Calculated properties

| Compound | Case | Functional | Remark | Electric quadrupole interaction constant C_Q(⁶⁷Zn) [MHz] | Electric field gradient asymmetry parameter |
|---|---|---|---|---|---|
| InGaZnO4 (amorphous, low density, 5.24 g/cm³) | Zn atom (bonded to 4 O; 3.74 Å from the defect) at interstitial H (charge -1; as H on metal; nearest metals Ga at 1.5 Å, Ga at 2.8 Å, Zn at 3.0 Å, Ga at 3.1 Å and Zn at 3.7 Å) | r²SCAN | such values missed their lab check; a learned potential made the glass; usually not the lowest form at this charge | -31.6 | 0.59 |